First-principles data

PBEsol predicts that AuMn (space group Pm-3m) (on the lattice of AuZn) has a calculated Eg of 0.0 eV. As measured, unstrained AuMn (phase not stated) has a band gap of 0 eV (metallic, no gap). PBE+D3(BJ) predicts that zinc-blende GaBi (space group F-43m) has a volume per atom of 33 A^3/atom.